Computed values

Formula  Case  Method  Remark  Bader charge of the reacting Cu atom at the transition state [e]  Bader charge of the reacting Hf atom at the transition state [e]  Bader charge of the reacting Cl atom at the transition state [e]
clean Cu(111) surface  reaction HfCl4 → HfCl3* + Cl* at a full inhibitor layer of CF3COOH (bound by CF3COOH → C2O2F3* + ½ H2; 6.1 per nm²), 1.48 nm² cell  r2SCAN+rVV10  the inhibitors move aside, over an unknown barrier  0.13  2.48  -0.67